Compound & Space group & Case & Theory & Remark & Spin-up minus spin-down electron count in the atom's Voronoi cell [electrons] \\
\hline
hexagonal La2O3 & P-3m1 & Si on La's site next to interstitial H, charge +1, spin 1/2, about C1 symmetry, nucleus: La with 7 O at 2.40 to 2.85 Å, 3.84 Å from the atom with the most spin & r2SCAN on HSE06 geometries & this charge is never the stable one; probably depends on the cell's size & 0.131 \\